Calculated properties

r2SCAN predicts that an In atom (bonded to 5 O; 3.74 Å from the defect) at an O vacancy holding one H (charge -1; as H on metal; the missing O was bonded to 2 In, 1 Ga and 1 Zn; nearest metals Zn at 1.8 Å, Ga at 1.9 Å, In at 2.0 Å, In at 2.6 Å and In at 3.8 Å) in low-density amorphous InGaZnO4 (5.24 g/cm³) (remark: such values missed their lab check, which had only other elements; a learned potential made the glass; it may ionize in a larger cell; metals trap two of the electrons, and in HSE06 such forms are almost never as stable as charge +1) has a ¹¹⁵In NMR quadrupolar coupling parameter C_Q of 205 MHz and an EFG asymmetry parameter η of 0.86.